DFT results

GGA-PBE gives the W_In defect (site 2 of 2) in ScIn2GaO6 (space group #146) (1 of 8 replaced) (remark: doubtful) a largest local spin magnetic moment μ_spin of 1.872 Bohr magnetons.